{"compound": "In3Ac (111)", "space_group": "Pm-3m", "method": "r²SCAN+rVV10", "surface formation energy [J/m^2]": 0.82}
{"compound": "MoTeO6", "space_group": "R-3", "method": "r²SCAN+rVV10", "net spin moment [Bohr magnetons per atom]": 0.00}